DFT results

| Formula | Space group | System | Theory | Remark | Critical temperature for disordering from a machine-learned interatomic potential's cluster expansion, scaled to density functional theory [K] |
|---|---|---|---|---|---|
| C7 Hf4 Sc4 | P2/m | pair: Hf Sc | PET-OMATPES scaled to r2SCAN, in a cluster expansion on structures that the potential relaxed and DFT didn't | for two elements that lie mostly apart | 1170 |